O-modified TiN(100) (8.4 O nm⁻² added to the bare surface), recoil ejection of N from the surface, kick along the outward normal to the N atom, which has 3 N-Ti bonds to the surface and lies 2.26 Å below the highest atom, 0.71 nm² cell at 0 K, one trajectory after a recoil of 10.14 eV by r²SCAN molecular dynamics → magnetization integrated over the atomic spheres of the N at 93.38 fs 1.81 μB, magnetization integrated over the atomic spheres of the N at 118.64 fs 1.89 μB, magnetization integrated over the atomic spheres of the N at 138.29 fs 1.91 μB, magnetization integrated over the atomic spheres of the N at 157.94 fs 1.92 μB